Computed values

MgHfO3 (space group R-3) by derived from HSE06, and from the study of self-trapping (r2SCAN, with the carrier's self-interaction removed), with any spin-orbit correction -> computed band gap, with any spin-orbit shift, less the depth of the self-trapped electron's level 4.74 eV
6H-LiBa3Ir2O9 by DFT (PBEsol) -> bulk modulus 92 GPa
(10-1)-oriented KVOF4 surface (space group P2_1/c) by DFT (r2SCAN) -> surface energy 0.2 J/m²
Lu8Bi7TaO32 (space group C2) by r2SCANh -> density 9.94 g/cm³, energy above competing phases 0 meV/atom
SrHgS2 (space group R-3m) by DD-RSH-CAM with spin-orbit coupling -> computed band gap 4.3 eV
tetragonal BiOBr by DFT (r2SCAN) -> formation energy -1.2 eV per atom; vs lab value: formation enthalpy = -1.03 eV/atom
(131)-oriented MgPt4Cu surface (space group Cmmm) by DFT (r2SCAN) (remark: on (131), nearest to Pt) -> energy of CH4's fragments side by side in r2SCAN 0.09 eV
(111)-oriented double perovskite Ba2ZnWO6 surface, on: anion by r2SCAN+U -> adsorption energy of H on an anion -0.04 eV